Calculated properties

LiTlHgTe2 (space group C2/m), (110) surface, 8.6 Å film
functional: N12
ionization potential (IP): 4.53 eV

AgCo2Cu (space group I4/mmm), (100) surface plane, 3.6 Å film
functional: optB86b-vdW+SOC
DOS within ~0.2 eV of EF: 1.154 states/eV per atom
largest local spin magnetic moment μ_spin: 1.830 μB
largest orbital moment magnitude on any atom: 0.123 μB

ordered MoP0.75As1.25 (space group Cm), neutral As vacancy defect (site 5 of 5), 36-atom cell
functional: PBEsol
DOS within ~0.4 eV of EF: 0.414 states/eV per atom

ordered Ba2PdTe0.25S0.75 (space group C2/m)
functional: PET-OMAD-S+D3(BJ) (machine-learned potential)
formation energy per atom: -1.14 eV/atom

Co5Cu10Ni (space group Amm2)
functional: PET-OMat-S (machine-learned potential)
bulk modulus B: 160 GPa

CdK2N12 (space group C2/m)
functional: HSE06
computed largest gap near EF: 4.342 eV
computed gap between the highest occupied and lowest unoccupied levels: 4.342 eV

RhPt3 (space group Pm-3m), Pd substituting for Pt, 16.7% Pd
functional: MN15-L
DOS within ~0.4 eV of EF: 1.512 states/eV per atom

SnSi4C2Ge3 (space group Cm), neutral Ge-on-C antisite, 30-atom cell
functional: LDA
DOS within ~0.4 eV of EF: 0.143 states/eV per atom

Cu2SiTe3 (space group Imm2)
functional: HSE06
DOS within ~0.2 eV of EF: 0.045 states/eV per atom

Ag3Al3Cu2 (space group P3m1), neutral Al on the Cu site (next to 3 Ag and 9 Cu), 32-atom cell, from the pure elements
functional: HSE06
remark: doubtful: it includes the strain energy of another functional's geometry
formation energy: -0.68 eV

NiAs-type niobium(II) sulfide, (11-20) surface plane, 9.8 Å film
functional: HSE06
remark: doubtful: it includes the strain energy of another functional's geometry
surface energy per unit area: 1.17 J/m²

calcium dichloride (space group P4_2/mnm), (101) surface plane, 10.4 Å film
functional: HSE06
computed lowest direct band-gap energy E_dir: 6.295 eV
measured: bulk CaCl2 (Pnnm): band gap = 10.5 eV (single crystal, XPS and quantum yield)

Ta3Se4 (space group P63/m), (11-20) surface, 10.0 Å film
functional: r²SCAN
DOS within ~0.2 eV of EF: 0.452 states/eV per atom

CdGeO4Zn (space group Imma), Sb substitutional on Zn, 1 in 4
functional: OFR2
remark: doubtful: it includes the strain energy of another functional's geometry
ΔE_sub: 2.64 eV

As4Ga4SZn (space group R3m), (11-20) surface plane, 4.0 Å film
functional: r²SCAN
conduction band minimum below the vacuum level: 3.57 eV

rock-salt gallium(II) telluride, (110) surface plane, 10.2 Å film
functional: TASK
DOS within ~0.2 eV of EF: 0.346 states/eV per atom

LaMn4Se8 (space group R-3m), neutral Se vacancy (site 2 of 2), 26-atom cell
functional: PBEsol
remark: doubtful: the cells may differ in a second way, such as a distortion that only some of them made, so their differences needn't come from the stated change
mean radial shift ⟨Δr⟩ of the defect's first neighbours (negative if inward): 0.393 Å
largest displacement magnitude among host-lattice atoms: 1.181 Å

Al9TaTi2 (space group Fmmm)
functional: OFR2
DOS within ~0.4 eV of EF: 0.350 states/eV per atom

In9Mg2Sr (space group P4/mmm), neutral C interstitial defect, 24-atom cell
functional: HSE12s
DOS within ~0.4 eV of EF: 0.367 states/eV per atom

HfO8Ti2W, (100) slab, about 10 Å thick ({100} on the underlying tetragonal axes), with Se for the outermost O
functional: PBEsol
mean nearest-neighbor separation: 2.012 Å
height difference Δz between the highest and lowest atoms: 10.91 Å
distance from a substituted site to the nearest host atom in the film: 2.493 Å

Te2V3 (space group I4/mmm)
functional: vdW-DF2
DOS within ~0.4 eV of EF: 0.715 states/eV per atom

Pb2Cd5Te7 (space group P1), neutral Cd vacancy (site 1 of 5), 28-atom cell
functional: HSE06
computed largest gap near EF: 0.810 eV
computed gap between the highest occupied and lowest unoccupied levels: 0.473 eV

Nb2Ru, (001) slab, about 10 Å thick, with Ta for the outermost Nb
functional: LDA
vacuum work function: 4.40 eV

Cd4Hg2Se3Te3 (space group P3m1), neutral native Te interstitial, 36-atom cell, from the pure elements
functional: r2SCAN+D3(BJ)
formation energy: 1.63 eV

Br2HfI4Tl2 (space group C2/m)
functional: HSE06
lattice parameter a: 13.55 Å
lattice constant b: 8.188 Å
lattice parameter c: 8.151 Å
calculated density: 5.730 g/cc
mean nearest-neighbor separation: 2.914 Å
β (conventional cell): 126.5 °

niobium disulphide (space group R3m)
functional: r2SCAN+D3(BJ)
formation energy per atom: -1.27 eV/atom
measured: NbS2 (phase not stated): formation enthalpy = -1.23 eV/atom (298.15 K)

ordered Hf0.5Ti0.5Ga (space group P4/mmm), Mo substitutional on Hf, 1 in 8
functional: r²SCAN
ΔE_sub: 0.70 eV

Ba5Nb4O15 (space group P-3m1), Mn substituting for Nb (3-fold site), 1 in 4
functional: LDA
total magnetic moment per cell: 2 μB
largest local spin magnetic moment μ_spin: 1.446 μB

SrGeF (space group R-3m)
functional: r²SCAN
formation energy per atom: -2.38 eV/atom

Bi5S4SbTe5 (space group Cm)
functional: LDA
remark: doubtful: it includes the strain energy of another functional's geometry
formation energy per atom: -0.21 eV/atom

AsPd5Zr (space group P4/mmm), neutral native Zr interstitial, 28-atom cell
functional: PBEsol
DOS within ~0.4 eV of EF: 0.521 states/eV per atom

La3CoSn (space group Pm-3m), Cu substituting for Co, 1 in 8
functional: r²SCAN
remark: doubtful: it includes the strain energy of another functional's geometry
ΔE_sub: 1.13 eV